First-principles data

Compound & Case & Theory & Remark & N_s↑ − N_s↓ in the atom's PAW sphere [electrons] & p component of the local spin magnetization in the PAW sphere [electrons] & d-orbital spin population in the atom's PAW sphere [electrons] \\
\hline
amorphous InGaZnO4 of low density (5.24 g/cm³) & In atom (neighbours O at 2.11, 2.11, 2.17, 2.19 and 2.34 Å; H at 2.38 Å; nearest metal Ga at 2.84 Å; 2.38 Å from the defect) at interstitial H (charge 0; as H on metal; nearest metals Zn at 1.8 Å, In at 2.4 Å, Zn at 2.6 Å, In at 2.7 Å and Zn at 2.8 Å) & LAK on r2SCAN geometries & a learned potential made the glass; the structure isn't a minimum in HSE06; this form is never the stable one in HSE06 & -0.001 & 0.003 & 0.006 \\